Simulation summary

SiO2 on Si(001) (model 3), Si dangling bond (backed by three Si, a centre of the Pb family) near the interface, 0.9 Å into the Si from interface 1, total charge 0, reaction: Si-H + H2O → Si-OH + H2 by HISS (remark: one path at one site in one model; the reactants have a lower arrangement; not checked against measurements) => EIS − [E(neutral passivated site) + E(H2O, gas)] 0.20 eV